First-principles data

| formula | space group | system | functional | remark | result |
|---|---|---|---|---|---|
| Rb2CuTaSe4 | Fddd | (010) surface, 13.8 Å film | HSE06 | - | mean distance to the nearest neighbour 2.671 Å; distance between the film's outermost nuclei 12.93 Å; shortest distance between two atoms 2.388 Å |
| Sc2FeIn | P4/mmm | (110) surface, 4.5 Å film | r²SCAN | - | mean distance to the nearest neighbour 2.464 Å; distance between the film's outermost nuclei 2.590 Å; shortest distance between two atoms 2.280 Å |
| Zr2PdAl3(10-10) | P63/mmc, #194 | 4.6 Å film | r²SCAN | - | mean distance to the nearest neighbour 2.722 Å; distance between the film's outermost nuclei 3.237 Å; shortest distance between two atoms 2.575 Å |
| ScPd7Ge2(100) | I4/mmm, #139 | 6.0 Å film | r²SCAN | - | mean distance to the nearest neighbour 2.536 Å; distance between the film's outermost nuclei 4.189 Å; shortest distance between two atoms 2.450 Å |
| CrRh2 | - | (001) slab, about 11 Å thick, with V for the outermost Cr | GGA-PBEsol | - | mean distance to the nearest neighbour 2.502 Å; height between the outermost atoms 9.428 Å; distance from a replaced site to the nearest atom of the rest of the film 2.473 Å |
| MnFe2Co | - | (11-20) slab, about 7 Å thick, with Pd for the outermost Mn | GGA-PBEsol | doubtful | mean distance to the nearest neighbour 2.373 Å; height between the outermost atoms 6.701 Å; distance from a replaced site to the nearest atom of the rest of the film 2.524 Å |
| Pt2S3Se | Cm, #8 | two-dimensional crystal, 1 layer | HSE06+D3 | - | mean distance to the nearest neighbour 2.387 Å; height between the outermost atoms 2.614 Å; lattice constant a 3.550 Å; lattice constant b 6.150 Å |
| Co3NiCu3(11-20) | R3m, #160 | 3.7 Å film | r²SCAN | - | mean distance to the nearest neighbour 2.340 Å; distance between the film's outermost nuclei 2.443 Å; shortest distance between two atoms 2.131 Å |